First-principles data

* Mn grain-boundary diffusion in the (11-21)[1-100] symmetric tilt GB of HCP Ru: r2SCAN (remark: this method missed its lab check) segregation energy from its most stable site in bulk Ru (negative if bound) -0.37 eV
* perovskite-phase BaZrO3 with 1 tungsten substituted for zirconium and 1 barium vacancy for every 8 formula units, most favorable arrangement found, cell and ions relaxed, space group R3m, referred to pseudo-cubic axes a ≤ b ≤ c: r2SCAN+rVV10 (remark: this method missed its lab check) soft-mode frequency along a 120 cm-1, soft-mode frequency along b 120 cm-1, soft-mode frequency along c 120 cm-1, soft-mode share of the ionic permittivity along a 0.14, soft-mode share of the ionic permittivity along b 0.14, soft-mode share of the ionic permittivity along c 0.14
* the reaction MoH2Cp2* → MoH2(Cp)* + (Cp)* on Mo(110) precovered with 11.4 O per nm², 1.75 nm² cell: RPBE//rev-vdW-DF2 (remark: an adsorbate's ring lies on the surface, and has nearly left its metal; the layer has a lower arrangement that the search missed; the barrier may be far too high, as the path may not begin at the reactant's lowest pose; the saddle has no imaginary mode on a rigid slab; the layer rearranges into a higher form than its reference, and a lower one may exist; the reactant is unbound in this method, so this means little) activation barrier from the adsorbed reactant 0.84 eV
* cubic BN (F-43m) with Ge at 3.12% of the N positions and a dopant density of 2.7 × 10²¹ /cm³, neutral impurities periodically arranged on sites of 3m symmetry, undoped crystal's r2SCAN cell dimensions, no spin-orbit interaction: LAK on r2SCAN geometries (remark: not checked against measurements; another form is close in energy, and other methods may prefer it) calculated mean energy of the lowest majority-spin impurity band in the gap (above the valence band edge) 1.64 eV, calculated bottom of the lowest majority-spin impurity band in the gap (above the valence band edge) 1.38 eV, calculated top of the lowest majority-spin impurity band in the gap (above the valence band edge) 2.01 eV, filling of the lowest majority-spin impurity band in the gap 100 %, share on Ge of the lowest majority-spin impurity band in the gap 32 %, share on Ge's neighbors of the lowest majority-spin impurity band in the gap 28 %
* CoCp(CO)2 adsorbed on bare β-Si3N4(0001), 0.67 intact molecules per nm²: rev-vdW-DF2//r2SCAN+rVV10 (remark: not checked against measurements; the surface is metastable, as it has a lower form) adsorption energy (negative if bound) -5.85 eV
* clean Ir(111), I atom (bonded to Ti, and to Ir of the surface) of intact adsorbed TiI4, adsorbed at a surface density of 0.98 × 10¹⁴ per cm²: PBEsol ΔSCF on r2SCAN+rVV10 geometries (remark: its lab check passed, but had no case like this; partly dissociated, with a bond stretched by over 18%; at best metastable, as a reacted form is lower) core-level I 3d5/2 binding energy (from the Fermi level, calibrated to one measured line) 619.51 eV
* glassy SrTiO3, reaction Sr-O + HCl → Sr-Cl + H-O of one molecule with one Sr-O bond, at one typical 2.48 Å bond of the attacked SrO6 unit, leaving-group O attached to 1 Ti and 3 Sr, its other bonds at 99°, 110° and 149° to this one: rev-vdW-DF2 on r2SCAN+rVV10 geometries (remark: the same calculation in r2SCAN+rVV10 missed its lab check on reaction energies; a learned potential made the glass; other bonds change too; the search is unsure in glasses with a metal; the molecule falls apart with no barrier; the attacked bond doesn't fully break) reaction energy (from the free gas and the empty glass, negative if favourable) -0.10 eV
* zirconium orthosilicate (ZrSiO4) (space group I4_1/amd, No. 141), migration of the In interstitial, path: the lowest for long-range travel along one line, charge +1: PBEsol (remark: not checked against measurements) lowest principal value of the saddle's elastic dipole less the ground state's orientation average (positive if it expands the crystal) -2.1 eV, middle principal value of the saddle's elastic dipole less the ground state's orientation average (positive if it expands the crystal) -0.2 eV, highest principal value of the saddle's elastic dipole less the ground state's orientation average (positive if it expands the crystal) 1.9 eV
* α-cristobalite SiO2(101) surface with 4.9 single silanol groups per nm², band of the wag of OH2 bonded to Mg (mixed with the rock of OH2 bonded to Mg; skeletal bend at Si bonded to four O; one mode per cell) at the reacting site before the step Mg-O-H* + HfCl4 → Mg-O-HfCl3* + HCl (earlier: MgCp2 binds at O-H and loses Cp as CpH, then H2O replaces the grafted group's Cp with OH, releasing CpH), cell area 1.6 nm²: rev-vdW-DF2 (remark: such values missed their lab check in r2SCAN+rVV10; other bonds also changed, which the equation doesn't show) harmonic wavenumber 843 cm-1
* oxygen vacancy in amorphous mixed In–Ga oxide, metal ratio In:Ga = 1:2, N = 180 atoms, sample 4: HSE06 (relaxed in HSE06) + transition-state theory with r2SCAN prefactors (remark: a learned potential made the glass; not checked against measurements; corrected for the glass's own relaxation) log10 of the defect's diffusivity in cm²/s (charge +2, at 100 °C) -20.0, log10 of the defect's diffusivity in cm²/s (charge +2, at 200 °C) -15.9, log10 of the defect's diffusivity in cm²/s (charge +2, at 300 °C) -13.2, log10 of the defect's diffusivity in cm²/s (charge +2, at 400 °C) -11.4
* cubic gallium(III) arsenide, P_i defect, N_defect = 1e20 cm^-3, charge state -1, free-carrier scattering omitted: r2SCAN + T-matrix and Boltzmann transport (remark: this method missed its lab check on dopants that give free carriers; the defect's scattering is probably a little low) mean phonon-defect scattering rate from the force-constant change alone (0.5 THz) 0.18 ns⁻¹, mean phonon-defect scattering rate from the force-constant change alone (1 THz) 4.8 ns⁻¹, mean phonon-defect scattering rate from the force-constant change alone (1.5 THz) 72 ns⁻¹, mean phonon-defect scattering rate from the force-constant change alone (2 THz) 89 ns⁻¹, mean phonon-defect scattering rate from the force-constant change alone (3 THz) 64 ns⁻¹, mean phonon-defect scattering rate from the force-constant change alone (4 THz) 40 ns⁻¹
* HfOF2 in the amorphous phase, ligand transfer F* + SiHCl(CH3)2 → Cl* + SiHF(CH3)2, which hands Cl to a top Hf atom (originally bonded to 6 F), 1.39 nm² surface cell: rev-vdW-DF2//r2SCAN+rVV10 (remark: not checked against measurements; one site of one small amorphous model) adsorption energy before reaction (negative if bound) -0.74 eV, reaction energy (from the separated reactants to the separated products) -0.09 eV, reaction energy (from the separated reactants to the adsorbed products, before desorption) -0.61 eV, desorption energy of the gaseous product 0.52 eV
* the reaction Rh(CH2CHCH2)(CO)2* → Rh(CH2CHCH2)(CO)* + CO* on Si-terminated MnP-type RhSi(011) (axes b < a < c) precovered with 12.6 H per nm², 1.58 nm² cell: r2SCAN+rVV10//rev-vdW-DF2 (remark: the same calculation in rev-vdW-DF2 missed its lab check on clean surfaces' barriers; the surface itself rearranges; the layer rearranges into a higher form than its reference, and a lower one may exist; no saddle was found on the path) energy of the proposed path's top relative to the gas-phase reactant -0.53 eV
* clean Pd(111), surface Pd atom (bonded to 9 Pd, and to Cl of the adsorbate; level with the adsorbate-free surface's top heavy atom; one of 2 alike) beside intact adsorbed MoO2Cl2, adsorbed at a surface density of 0.95 × 10¹⁴ per cm²: PBEsol ΔSCF on r2SCAN+rVV10 geometries (remark: its lab check passed, but had no case like this; at best metastable, as a reacted form is lower) core-level Pd 3d5/2 binding energy (from the Fermi level, calibrated to one measured line) 335.17 eV, core-level Pd 3d5/2 binding-energy shift (relative to the substrate's own line) 0.09 eV
* β-Ga2O3 (space group C2/m), Tc on Ga's site, charge +1, spin 3/2, on the Ga site with 6 O at a mean 2.00 Å, about Cs symmetry, nucleus: Ga with 4 O at 1.82 to 1.86 Å, 3.38 Å from the atom with the most spin, mean of 2 alike, the higher in isotropic coupling's size of 2 such: DD-PBE0 on HSE06 geometries (remark: the isotropic part lacks core polarization) isotropic ⁶⁹Ga hyperfine coupling a 16.4 MHz, axial ⁶⁹Ga hyperfine coupling b (A∥ = a + 2b) 1.25 MHz
* surface reaction SiHCl3* → SiCl3* + H* on CsCl-type RuSi (110), Ru/Si-terminated, carrying 12.3 O per nm² beforehand, surface cell area 0.97 nm²: harmonic transition-state theory on r2SCAN+rVV10//rev-vdW-DF2 (remark: the same calculation in rev-vdW-DF2 missed its lab check on clean surfaces' barriers; the surface itself rearranges; the layer rearranges into a lower form than its reference; the layer has a lower arrangement that the search missed; the barrier may be too high, as the path starts above the reactants' lowest state; counts from the reactant's rearranged layer; the top may be too high, as its layer is in a higher form than the reactant's; the search may have missed a lower arrangement of the layer; may include a further rebuilding of the surface; may be too fast, as any rise to the separated fragments isn't counted) log10 of the forward rate constant in s⁻¹ (200 °C) -3.5, log10 of the forward rate constant in s⁻¹ (300 °C) -0.7, log10 of the forward rate constant in s⁻¹ (400 °C) 1.2